Formula; Space group; Functional; Shear modulus of elasticity [GPa]; Elastic modulus (E) [GPa]; Poisson's ratio ν; ρ [g cm⁻³]; Modulus of hydrostatic compression [GPa]; Universal anisotropy index A^U; measured
CaMg7Al5; Imm2; r2SCAN meta-GGA; 30.0; 75.4; 0.26; 2.11; 51.5; 0.09; -
NaCaYH6; P-6; r2SCAN meta-GGA; 37.7; 90.1; 0.19; 2.58; 48.6; 0.17; -
Sc4Co; I4/m; r2SCAN meta-GGA; 31.6; 81.3; 0.29; 3.73; 62.7; 2.5; -
Sr3Pd4Sn2; C2/m; r2SCAN meta-GGA; 22.9; 61.3; 0.34; 6.82; 60.3; 0.69; -
WFe3Al2; P4/mmm; r2SCAN meta-GGA; 91.7; 229; 0.25; 8.75; 151; 0.79; -
MnPd6Au; P4/mmm; r2SCAN meta-GGA; 51.1; 139; 0.36; 12.1; 169; 1.1; -
Er3Co2Ge4; C2/m; r2SCAN meta-GGA; 62.2; 155; 0.25; 9.23; 103; 0.54; -
Ca2Cu3Ga6; P-62m; r2SCAN meta-GGA; 36.5; 94.0; 0.29; 5.75; 73.5; 0.03; -
CrNpOS2; C2/m; r2SCAN meta-GGA; 63.5; 160; 0.26; 7.40; 111; 0.10; -
Li4Ba; P63/mmc; r2SCAN meta-GGA; 5.5; 14.2; 0.29; 1.78; 11.4; 0.28; -
Ba3Fe2O5Te; P4/mmm; r2SCAN meta-GGA; 47.8; 121; 0.27; 6.17; 84.6; 0.70; -
C8H8OS2; P21; r2SCAN+rVV10; 6.6; 16.8; 0.28; 1.59; 12.6; 0.63; -
Ca8AgGa2; C2/m; r2SCAN meta-GGA; 15.6; 39.1; 0.25; 2.74; 25.6; 0.96; -
Sm2ReO5; P4/n; r2SCAN meta-GGA; 68.0; 177; 0.30; 8.77; 144; 0.11; -
Sr2MnGaO5; Ima2; r2SCAN+U; 61.9; 160; 0.29; 5.25; 126; 0.28; -
Tl2Hg3S4; C2/c; r2SCAN+rVV10; 14.2; 36.3; 0.28; 8.26; 25.7; 0.91; -
NdNiO2; P4/mmm; r2SCAN+U; 83.0; 213; 0.28; 7.70; 161; 0.72; -
Rb2CuCr4O14·2H2O; P-1; r2SCAN meta-GGA; 8.8; 22.9; 0.29; 3.07; 15.9; 2.2; -
Ba2CaLaS4; P2/m; r2SCAN+rVV10; 34.1; 85.9; 0.26; 4.34; 59.4; 1.1; -
Li3PrSb2; P-3m1; r2SCAN meta-GGA; 34.3; 81.8; 0.19; 4.95; 44.5; 1.1; -
Ir2SnP; P21/c; r2SCAN meta-GGA; 73.1; 181; 0.24; 13.1; 104; 0.67; -
La3MgC; C2/m; r2SCAN meta-GGA; 18.8; 47.9; 0.28; 5.26; 34.9; 1.2; -
ReO2; Pbcn; r2SCAN meta-GGA; 168; 423; 0.26; 11.6; 292; 1.1; density = 11.4 g/cm³ (orthorhombic, high-temperature form)
Sc2HfGa6; P6/mmm; r2SCAN meta-GGA; 56.4; 143; 0.27; 7.35; 100; 1.3; -